Computed values

| Compound | Case | Theory | Remark | Result |
|---|---|---|---|---|
| entrance-channel complex of the gas-phase MoO2Br2 + CH3 → MoO2Br + CH3Br abstraction | doublet | ωB97X-D3(BJ) | - | r(Mo–Br) of the scissile bond 2.40 Å; Mayer bond order of the Mo–Br bond broken in the reaction 1.02; separation of the carbon and bromine atoms between which the reaction forms a bond 3.38 Å; Mayer bond order of the C–Br bond formed in the reaction 0.00 |
| InGaZnO4 with an amorphous structure | Zn atom (bonded to 5 O; 3.69 Å from the defect) at interstitial H (charge -1; as H on metal; nearest metals In at 1.9 Å, Ga at 2.0 Å, Zn at 2.6 Å, Ga at 3.1 Å and Zn at 3.4 Å) | DFT (r2SCAN) | such values missed their lab check; a learned potential made the glass; usually not the lowest form at this charge; the sign means little, as η is near 1 | QCC C_Q for Zn-67 18.2 MHz; ηQ 0.92 |
| α-cristobalite SiO2(101) with 2.4 OSiMe3 and 2.4 OH per nm² | O atom (in O2; bonded to O, and to Si of the surface) of reacted O2 (turned into CH3O2 (with CH3 from the slab, on Si)), coverage 0.61 per nm² | r2SCAN ΔSCF on r2SCAN+rVV10 geometries | its lab check passed, but had no case like this; one of several forms of this termination; other products may be lower | O 1s core-level shift excluding final-state screening, relative to the same line of the substrate 1.14 eV |
| hydrogen-passivated (2×1) reconstruction of the silicon (001) surface, outside the reaction site | reaction Ge2H6(g) → Ge2H5* + H* (dissociative adsorption) at the two atoms of one dimer (bare Ge and bare Ge), 2.36 nm² cell | RPBE//r2SCAN+rVV10 | not checked against measurements | adsorption energy before reaction, E(adsorbed) − E(separated) 0.25 eV; ΔE_rxn from the separated reactants to the product -1.10 eV |
| an isolated pair of neutral Ga and Ba atoms | lowest electronic state found, the interaction energy over the bare nuclei's repulsion | scalar-relativistic r2SCAN | not checked against measurements | screening function φ(0.3 Å) 0.122; screening function φ(0.35 Å) 0.0963; screening function φ(0.4 Å) 0.0767; screening function φ(0.45 Å) 0.0606; screening function φ(0.5 Å) 0.0486; screening function φ(0.6 Å) 0.0327 |
| amorphous In-Ga-Zn oxide (In:Ga:Zn = 5:1:3) | In atom (with a share of the trapped electrons; neighbours O at 2.12, 2.23, 2.25, 2.25 and 2.29 Å; nearest metal Zn at 3.07 Å; 2.61 Å from the defect) at interstitial H (charge -1; as a hydroxyl; nearest metals In at 2.5 Å, In at 2.6 Å, In at 2.6 Å, In at 2.7 Å and Zn at 3.4 Å) | DFT (r2SCAN) | a learned potential made the glass; it may ionize in a larger cell; metals trap two of the electrons, and in HSE06 such forms are almost never as stable as charge +1; includes a lasting rearrangement of the glass | additional s electron count in the atom's sphere compared with its defect-free value 0.07 |
| added oxygen atom in amorphous Ta75Si25 | in one cell, at the highest saddle of the easiest endless path, with nearby atoms Ta 1.99, Ta 2.03, Ta 2.04, Ta 2.07 Å away, without zero-point energy | DFT (r2SCAN) | not checked against measurements; for H in metallic glasses such barriers are mostly above the measured ones; a learned potential made the glass | permeability activation energy EΦ per atom referenced to ³O2(g) -1.83 eV; diffusion activation energy 2.17 eV |
| RuO(PhEt) adsorbed on Ru(10-15) | PhEt: ethylbenzene | rev-vdW-DF2 | - | net atoms-in-molecules (AIM) charge of the adsorbate -0.84 e; work function change upon adsorption at one adsorbate per 1.69 nm² -0.60 eV; ω_max of the adsorbate (harmonic) 3059 cm⁻¹ |